Within r2SCAN ΔSCF, an O atom (neighbours Zn at 2.01 Å (which has 4 O), Zn at 2.04 Å (4 O), Zn at 2.06 Å (4 O), In at 2.08 Å (4 O); 2.42 Å from the defect) at an O vacancy holding one H (charge +1; as H on metal; the missing O was bonded to 2 In and 2 Zn; nearest metals Zn at 2.0 Å, In at 2.3 Å, Zn at 2.4 Å, In at 2.5 Å and Zn at 2.9 Å) in amorphous mixed oxide of indium, gallium and zinc in the atomic proportions 5:1:6 (remark: not checked against measurements; a learned potential made the glass; without the cell's charged background, about 0.2 eV higher per unit of positive charge) is found to have an O 1s core-level shift (CLS) from the mean O binding energy in the pristine film of 0.13 eV.